Crystal, Space group, Theory, Long-wavelength refractive index, High-frequency dielectric constant, Index of refraction at 589 nm, Optical birefringence (λ → ∞), Birefringence value (Δn) at λ = 589 nm, Abbe number (ν_d)
Li4OsH6, R-3c, r2SCAN shifted to the HSE06 gap + SOC, 1.98, 3.93, 2.04, 0.016, 0.020, 24